[DFT-r2SCAN] BaVMnP2 (space group I-4m2) (remark: doubtful: the cells may be in different spin or electronic states, so their differences needn't come from the stated change): energy of formation = -0.96 eV/atom
[DFT-HSE06] CuIF₆ (space group P3m1, No. 156): calculated band gap = 0.00 eV